| compound | case | theory | remark | result |
|---|---|---|---|---|
| p(2×2) asymmetric-dimer reconstruction of clean Ge(100) | surface Ge atom (bonded to 3 Ge, and to Al of the adsorbate; 0.3 Å below the adsorbate-free surface's top heavy atom; one of 2 alike) beside the adsorbed product of the step AlCl3 → AlCl2* + Cl*, adsorbed at a surface density of 0.78 × 10¹⁴ per cm² | r2SCAN ΔSCF on r2SCAN+rVV10 geometries | its lab check passed, but had no case like this; a 3p hole stands in for the 3d one; the product may have lower forms | binding energy Eb of the germanium 3d5/2 level with respect to the vacuum level of the surface without adsorbates (calibrated to one measured line) 33.30 eV; binding energy offset of the germanium 3d5/2 photoemission peak from the substrate's own peak -0.50 eV; initial-state term of ΔEB(Ge 3d5/2) relative to the substrate line -0.50 eV; final-state term of ΔEB(Ge 3d5/2) relative to the substrate peak 0.00 eV |
| OH/H-terminated Si₀.₅Ge₀.₅(100) (OH on Si and H on Ge of each dimer, alternating sides along the row) | surface Ge atom (bonded to H and 2 Ge, and to F of the adsorbate; 1.4 Å below the adsorbate-free surface's top heavy atom) beside reacted XeF2 (split into Xe (with no bond to the surface), F (on Ge) and F (on Si)), adsorbed at a surface density of 0.82 × 10¹⁴ per cm² | HSE06 ΔSCF on r2SCAN+rVV10 geometries | its lab check passed, but had no case like this; one random arrangement of the alloy; a 3p hole stands in for the 3d one; other products may be lower | binding energy Eb of the germanium 3d5/2 level with respect to the vacuum level of the surface without adsorbates (calibrated to one measured line) 34.58 eV; binding energy offset of the germanium 3d5/2 photoemission peak from the substrate's own peak 1.16 eV |
| adsorbate-free Cu(111) | Ge atom (bonded to 4 N) of intact adsorbed Ge(NMe2)4, adsorbed at a surface density of 1.14 × 10¹⁴ per cm² | r2SCAN ΔSCF on r2SCAN+rVV10 geometries | its lab check passed, but had no case like this; a 3p hole stands in for the 3d one; the hole is probably overscreened in this small cell | EB(Ge 3d5/2) (EF = 0, calibrated to one experimental line) 31.78 eV |
| clean GaN(101̄0) slab | Ge atom (in GeH3; bonded to 3 H, and to N of the surface) of reacted GeH4 (split into GeH3 (on N) and H (on Ga)), adsorbed at a surface density of 1.01 × 10¹⁴ per cm² | HSE06 ΔSCF on r2SCAN+rVV10 geometries | its lab check passed, but had no case like this; a 3p hole stands in for the 3d one; other products may be lower | binding energy Eb of the germanium 3d5/2 level with respect to the vacuum level of the surface without adsorbates (calibrated to one measured line) 36.07 eV |